Calculations on Li2Ca5Si4S8 (P-3m1) with r²SCAN+rVV10 yield a mass per unit volume of 2.39 g/cc, a ΔE vs. competing phases of 56 meV atom⁻¹ and an atomisation energy per atom of 4.70 eV atom⁻¹. With r²SCAN+U, we obtain for K3 Mo1 O4 (P2₁/c) (temperature: 300) a four-phonon scattering fraction for heat-carrying modes at 300 K from the Boltzmann transport equation with r2SCAN+U of 25.8 % and a thermal-conductivity-weighted median phonon mean free path Λ50 at 300 K (Boltzmann transport, r2SCAN with Hubbard U) of 3.9 nm. Calculations on the (0001) O3 Rb2 Sn2 surface (R3̄m) with r²SCAN yield a valence band maximum below the vacuum level of 2.71 eV. With RPBE, we obtain for Cu1 Sc2 Tc1 (Fm3̄m) (compare: elements) a V_RPBE of 17.52 Å3/atom and a RPBE enthalpy of formation ΔHf at 0 K of -0.223 eV atom⁻¹. With r²SCAN+rVV10, we obtain for the (110) surface of CoSbS (P213) (no spin) (remark: may be polar) an E_surf of 1.45 J m-2. Calculations on Co1 Re1 Th1 (Imma) with r²SCAN yield a magnetic moment of 0.00 μ_B/atom. Calculations on Bi1 Sb2 Sn1 (R3m) with r²SCAN+rVV10 yield a V/N of 30.9 Å3/atom. Calculations on Cu2 Hf1 Te3 (C2/m) with r²SCAN+rVV10 yield a bulk modulus B0 of 51 GPa. Calculations on In1 Sn4 Sr1 (Cmmm) (start: r²SCAN) with G₀W₀@r²SCAN yield a hot-electron lifetime at 2 eV (G0W0) of 8.3 fs, a single-shot GW inelastic MFP of excited electrons at 2 eV of 6.5 nm, a G0W0 quasiparticle lifetime of holes 2 eV below the Fermi level of 7.1 fs, an inelastic scattering length of holes at 2 eV in the G0W0 approximation of 5.4 nm and a single-shot GW inelastic MFP of excited electrons at 5 eV of 1.3 nm. With r²SCAN+DMFT at 600 K with no U on the anions and a fixed double counting, paramagnetic, from the conductivity under 0.5 eV, we obtain for Dy2Fe12As7 (P-6) (double counting: fixed, bands: r2scan, kelvin: 600, wavelength: 5000) a ħω_p (DMFT, σ(ω) integrated from 0 to 0.5 eV) of 3.41 eV. Calculations on F5 Mo1 N1 O2 (P1) with r²SCANh yield a calculated band gap Eg of 4.88 eV. Calculations on As1 Cs3 Te3 (R3m) with r²SCAN+rVV10 yield a largest principal value of the r2SCAN BTE lattice thermal conductivity tensor at 300 K of 0.81 W/m·K. With Meep, on r²SCAN with the gap of HSE06, we obtain for Bi3V3O11 (R-3) (gap: HSE06, wavelength: 248, period: 100, width: 30, height: 150) a WGP extinction ratio at 248 nm of 26.5 dB and a transmittance of the wire-grid polariser at a wavelength of 248 nm of 48 %. With r²SCAN, we obtain for Be1 Ir3 Ru2 (P4/mmm) a magnetic moment of 0.00 μ_B/atom. With r²SCAN, we obtain for Hg1 Sb3 Zn2 (P2₁/c) a mass per unit volume of 7.04 g/cc, a ΔE vs. competing phases of 51 meV atom⁻¹ and an atomisation energy per atom of 1.86 eV atom⁻¹. With Ziman's formula (on r²SCAN's electron-phonon coupling, with PBEsol's spin-orbit correction), we obtain for Hf3ZrC4 (Pm-3m) (spin-orbit: if heavy) a relative temperature coefficient of the electron-phonon resistivity, d(ln ρ)/dT, at 300 K of 0.509 % per K.